{"compound": "bismuth zinc sulfide (Bi₂ZnS₄)", "space_group": "I4̄2d", "method": "PBE+D3", "average electron effective mass [m_0]": 0.37}
{"compound": "Ag", "space_group": "Fm-3m", "system": "(111) surface, 7.2 Å film", "method": "DFT-PBE", "remark": "doubtful", "average DOS within approximately ±0.2 eV of the Fermi level [states/eV per atom]": 0.307}
{"compound": "niobium sulfide (Nb₂S₅)", "space_group": "Pmmn", "system": "(010) facet, 15.1 Å film", "method": "DFT (LDA)", "mean nearest-neighbour distance [Å]": 2.250, "vertical distance between the film's topmost and bottommost nuclei [Å]": 13.04, "shortest interatomic distance [Å]": 2.152}
{"compound": "ScTaN2O", "space_group": "Cmmm", "method": "DFT-r2SCAN", "V/N [Å3/atom]": 16.4}